{"compound": "α-quartz silica", "system": "B interstitial defect, net spin 0 μB at charge -1 and 1 μB at charge -2, in a metastable form at charge -2", "method": "r²SCAN", "remark": "such barriers missed their lab check, and real ones can be far lower", "classical electron capture barrier at charge -1 from the configuration coordinate diagram [eV]": 0.32}
{"compound": "TiSi2", "space_group": "Cmcm", "system": "interstitial C, most stable site, C taken from diamond", "method": "RPBE on rescaled r²SCAN geometries", "remark": "not checked against measurements", "E_sol (no ZPE) [eV]": 2.29}